PBEsol+D3(BJ) run on trigonal ordered GaTe₀.₂₅Se₀.₅S₀.₂₅ (P3m1) finished: mh* (harmonic average over directions) = 0.255 m_0
r²SCAN run on tetragonal Fe7 Ni3 Pd1 Pt3 (P4mm) finished: c13 = 158.5 GPa, c33 = 288.6 GPa, c44 = 103.4 GPa, largest local spin magnetic moment μ_spin = 3.233 Bohr magnetons, νH = 0.321, polycrystalline longitudinal sound velocity = 5.136 km s⁻¹
SevenNet-0 (machine-learned potential) run on Li2C2N2SeS (P1), P1 order with 67% unlike pairs finished: modulus of rigidity (Hill average) = 3.51 GPa, VRH-averaged elastic modulus E = 9.55 GPa, Γ-point frequency of the computational cell's topmost phonon branch = 2161 cm-1, ΔE relative to the Pm configuration = -0.418 meV/atom, νH = 0.359, polycrystalline longitudinal sound velocity = 3.143 km s⁻¹
GGA-PBEsol run on tetragonal Co4 Ir2 Ni1 Rh1 (P4/mmm) finished: heat of formation = 0.06 eV/atom
GGA-PBEsol run on tetragonal Ni2 Pd1 Si6 (I4/mmm) finished: heat of formation = -0.39 eV/atom
OFR2 run on hexagonal Ga1 V1 Zn1 (P6₃/mmc), under 6 GPa pressure finished: V/N = 13.3 A^3/atom
vdW-DF-cx run on Au2CdSiSeTe3 (P1) (remark: doubtful: it includes the strain energy of another functional's geometry) finished: heat of formation = 0.09 eV/atom
HSE run on delafossite AgAlO₂ (R3̄m), uniaxial strain ε = -1.6% along [11̄00] finished: strain averaged over the two transverse directions = 0.302 %
rev-vdW-DF2 run on rhombohedral C1 Nb2 Se2 (R3̄m), (0001)-plane biaxial strain: +2%, cell clamped out of plane (remark: doubtful: the average over energy may be far from the value at the Fermi level itself, and can even change the other way) finished: average DOS within approximately ±0.2 eV of the Fermi level = 0.248 states/eV per atom
MS-PBEl run on tetragonal Cu2 Ga1 Mn1 Se4 (I4̄2m) finished: average DOS within approximately ±0.2 eV of the Fermi level = 0.333 states/eV per atom, DOS spin polarization near EF = 95.82 %, largest local spin magnetic moment μ_spin = 4.103 Bohr magnetons
r²SCAN run on Mg3Y2CuAu (P1) (remark: doubtful: the cells may differ in a second way, such as a distortion that only some of them made, so their differences needn't come from the stated change) finished: average DOS within approximately ±0.4 eV of the Fermi level = 0.554 states/eV per atom, ΔE relative to the Amm2 configuration = -0.278 meV/atom
vdW-DF2 run on Sc4Co2PdZn (R-3m), spins alternating (10-10) planes (remark: doubtful: it includes the strain energy of another functional's geometry) finished: total energy with respect to the ferromagnetically initialised solution = -6.92 meV per Co atom
DFT-LDA run on monoclinic Al2 Cu1 I1 S3 (Cm) finished: heat of formation = -0.97 eV/atom
SevenNet-l3i5 (machine-learned potential) run on monoclinic Cl2 F1 O1 P1 (P2₁/c) (remark: doubtful: it includes the strain energy of another functional's geometry) finished: heat of formation = -1.55 eV/atom
HSE06+D3(BJ) run on monoclinic ordered Hf₀.₅Zr₀.₅S₁.₂₅Se₀.₇₅ (Pm), under +1.5% shear between [100] and [010] finished: calculated VBM–CBM gap = 1.18 eV
MS1 run on BeCuGaTe3 (Cc) finished: mh* (harmonic average over directions) = 0.244 m_0